{"formula": "rhombohedral BiCa2O6Sb", "sg": "R3, rhombohedral", "xc": "PBEsol", "average ε_∞": 4.963, "long-wavelength index of refraction (isotropic average)": 2.228, "Δn (n_e − n_o)": -0.006}
{"formula": "monoclinic Ag2Al2SSe3", "sg": "C2, monoclinic", "xc": "PBEsol", "remark": "doubtful", "average ε_∞": 7.038, "long-wavelength index of refraction (isotropic average)": 2.653}
{"formula": "monoclinic Al2ClCuSe3", "sg": "Cm, monoclinic", "xc": "PBEsol", "remark": "doubtful", "average ε_∞": 5.974, "long-wavelength index of refraction (isotropic average)": 2.444}
{"formula": "rhombohedral HfHgI6", "sg": "R-3, rhombohedral", "xc": "r2SCAN", "remark": "doubtful", "average ε_∞": 7.428, "long-wavelength index of refraction (isotropic average)": 2.725}
{"formula": "monoclinic InN4Sc2Y", "sg": "C2/m, monoclinic", "xc": "PBEsol", "remark": "doubtful", "average ε_∞": 9.756, "orientation-averaged phonon thermal conductivity at room temperature [W m-1 K-1]": 8.989, "lattice thermal conductivity (κ_xx + κ_yy + κ_zz)/3 at room temperature with one isotope per element [W m-1 K-1]": 8.993, "long-wavelength index of refraction (isotropic average)": 3.123}
{"formula": "Sn3GeO8", "sg": "P-4m2", "xc": "N12", "average ε_∞": 3.987, "long-wavelength index of refraction (isotropic average)": 1.997, "Δn (n_e − n_o)": 0.017}
{"formula": "trigonal Cd2Mg2STe3", "sg": "P3m1, trigonal", "xc": "PBEsol", "remark": "doubtful", "average ε_∞": 6.632, "long-wavelength index of refraction (isotropic average)": 2.575}
{"formula": "triclinic AlGaNa2S3Te", "sg": "P1, triclinic", "xc": "r2SCAN", "average ε_∞": 4.481, "long-wavelength index of refraction (isotropic average)": 2.117}